First-principles data

## NbW3S2Se6 (P3m1), neutral Se vacancy (site 5 of 6), 36-atom cell, from the pure elements
rev-vdW-DF2 results
ΔEf: 3.21 eV

## LaYTa2O8 (C2), neutral O vacancy (site 4 of 4), 24-atom cell, from the pure elements
DFT-PBE results
remark: doubtful: it includes the strain energy of another functional's geometry
ΔEf: 6.26 eV